Simulation summary

[transition-state theory on HSE06-D3(BJ)//r2SCAN+rVV10] otherwise Cl-terminated Si(001)-(2×1), reaction SiF4(g) → SiF3* + F* (dissociative adsorption) at the two atoms of one dimer (bare Si and bare Si), simulation cell of area 2.36 nm² (remark: r2SCAN+rVV10 missed its lab check on barriers): base-10 logarithm of the forward reaction rate constant (s⁻¹) from the adsorbed complex at 800 °C = 9.1, base-10 logarithm of the forward reaction rate constant (s⁻¹) from the adsorbed complex at 1000 °C = 9.4
[transition-state theory on rev-vdW-DF2//r2SCAN+rVV10] Si₀.₅Ge₀.₅(100) with Si–OH and Ge–H on every dimer, alternating between the two sides of the row, etch step (*Ge)(*GeH)(*Si)Si(OH) + H2O(g) + H2O(g) → (*Ge)(*GeH)Si(OH)2 + *SiH + H2O(g) (H2O breaking the Si-Si back bond, with a second H2O as the proton's relay), Si site, nearest neighbors before the step: O 1.66 Å, Si 2.36 Å, Ge 2.40 Å, Ge 2.47 Å, bond broken: 2.36 Å, cell area: 1.22 nm² (remark: r2SCAN+rVV10 missed its lab check on barriers; one random arrangement of the alloy): log10 k (k in s⁻¹, reaction from the adsorbed state, 25 °C) = -14.7, log10 k (k in s⁻¹, reaction from the adsorbed state, 250 °C) = -3.8, log10 k (k in s⁻¹, reaction from the adsorbed state, 600 °C) = 2.1
[transition-state theory on r2SCAN+rVV10] hydroxylated α-cristobalite SiO₂(101) with 4.9 single silanols per nm², reaction O-HfBr3* + H2O → O-HfBr2(OH)* + HBr (co-reactant's ligand exchange; following O-H* + HfBr4 → O-HfBr3* + HBr; the grafted Hf is bonded to one O and one OH of the surface), surface supercell of 1.63 nm² (remark: this method missed its lab check on barriers; the products lie above the transition state): log10 of the surface reaction rate constant in s⁻¹, starting from the adsorbed state, at 400 °C = 7.1
[transition-state theory on r2SCAN+rVV10] otherwise H-covered Si(001)-2×1, with one As atom just under the site, reaction Cl* + H* → HCl(g) (recombinative desorption) at neighbouring atoms of two dimers in one row (Si-Cl and Si-H), 2.36 nm² cell (remark: this method missed its lab check on barriers; the products lie above the transition state): lg(k/s⁻¹) at 400 °C = -1.7, lg(k/s⁻¹) at 600 °C = 1.7, lg(k/s⁻¹) at 800 °C = 3.9, lg(k/s⁻¹) at 1000 °C = 5.4
[transition-state theory on HSE06-D3(BJ)//r2SCAN+rVV10] hydroxylated monoclinic HfO2(001), with 7.6 bridging OH per nm², reaction O-H* + InMe3 → O-InMe2* + CH4 (first ligand exchange), simulation cell of area 1.06 nm² (remark: r2SCAN+rVV10 missed its lab check on barriers): base-10 logarithm of the forward reaction rate constant (s⁻¹) from the adsorbed complex at 100 °C = 6.5, base-10 logarithm of the forward reaction rate constant (s⁻¹) from the adsorbed complex at 200 °C = 7.9, base-10 logarithm of the forward reaction rate constant (s⁻¹) from the adsorbed complex at 300 °C = 8.8, base-10 logarithm of the forward reaction rate constant (s⁻¹) from the adsorbed complex at 400 °C = 9.4